Calculated properties

Calculations on BeCu2GeS4 [Ama2] with SevenNet-0 (machine-learned potential) yield a G<sub>Hill</sub> of 27.00 GPa, a VRH-averaged elastic modulus E of 72.25 GPa, a maximum zone-centre phonon frequency ω<sub>max</sub> of the modelled cell of 506.2 1/cm, an energy relative to the I-4 ordering of 29.91 meV atom⁻¹, a Voigt-Reuss-Hill Poisson ratio ν<sub>VRH</sub> of 0.338 and a polycrystalline P-wave velocity of 5.279 km s⁻¹.
Calculations on cubic Ba<sub>2</sub>PtNiSe<sub>6</sub> [Fm-3m, #225] with WC (remark: doubtful: it includes the strain energy of another functional's geometry) yield a formation enthalpy of -0.79 eV atom⁻¹.
Calculations on orthorhombic Cd<sub>2</sub>SnGeP<sub>4</sub> [Fmm2, #42] with HSEsol (remark: doubtful: it includes the strain energy of another functional's geometry) yield an energy relative to the I-4 ordering of 46.73 meV atom⁻¹.
Calculations on In3Ga3PSb5 [Pm] (+1.6% uniaxial strain along [001]) with DFT-r2SCAN yield an a of 7.615 angstrom, a b-axis lattice constant of 4.393 angstrom, a unit-cell parameter c of 10.99 angstrom, a density of 5.391 g cm⁻³, a mean nearest-neighbour (NN) spacing of 2.637 angstrom and a smallest first-neighbour distance of gallium of 2.623 angstrom.
Calculations on trigonal NbMo<sub>3</sub>Se<sub>7</sub>Te [P3m1, #156] with HSE06+D3(BJ) yield a mean density of states in a window of roughly ±0.4 eV centred on E<sub>F</sub> of 0.190 states/eV per atom.
Calculations on cubic Li<sub>2</sub>CdSn [F-43m, #216] with DFT-HSE06 yield a formation enthalpy of -0.36 eV atom⁻¹.
Calculations on orthorhombic Ag<sub>3</sub>NbSeTe<sub>3</sub> [Ima2, #46] (Cm-type order, 42% pairs of dissimilar atoms) with HLE16 (remark: doubtful) yield an average electron effective mass of 2.89 m0.
With DFT-r2SCAN, we obtain for trigonal Sn<sub>5</sub>Pb<sub>4</sub>Si<sub>3</sub> [P3m1, #156] (2 GPa) a volumetric strain of -4.152 %.
With DD-RSH-CAM+SOC, we obtain for orthorhombic CsKPdSe<sub>2</sub> [Imm2, #44] a calculated E<sub>gap</sub> of 2.20 eV.
With PET-OMAD-S (machine-learned potential), we obtain for MoW5Ir4Ni2 [Cm] a V/N of 14.3 Å³ per atom.
With PBEsol+DMFT, we obtain for cubic FeZn<sub>6</sub> [Fm-3m, #225] (biaxial ε<sub>∥</sub> = +1%, (111) plane) a long-time d-shell moment in the paramagnet (maximum over sites) of 0.494 μB, a max. d-shell μ<sub>inst</sub> of 1.738 μB and a mass enhancement m*/m of 1.411.
Calculations on Nb3TiN3 [Immm] with DFT-PBEsol yield a mean density of states in a window of roughly ±0.2 eV centred on E<sub>F</sub> of 0.464 states/eV per atom.
With TASK, we obtain for hexagonal Mg<sub>2</sub>Al<sub>2</sub>O<sub>5</sub> [P6<sub>3</sub>/mmc, #194] an average electron effective mass of 0.41 m0.
Calculations on monoclinic LaCoNiGa<sub>5</sub> [C2/c, #15] with r2SCAN+rVV10 yield a mean density of states in a window of roughly ±0.4 eV centred on E<sub>F</sub> of 0.389 states/eV per atom.
With PET-OMat-S (machine-learned potential), we obtain for NbCo4Ge6 [I-42m] (remark: without LO-TO splitting) a highest phonon wavenumber at q = 0 (without LO–TO splitting) of 331 1/cm.
Calculations on Sn4Si3Ge [P3m1] (+0.75% biaxial strain in the (0001) plane) with DFT-HSE06 yield a V/N of 27.7 Å³ per atom.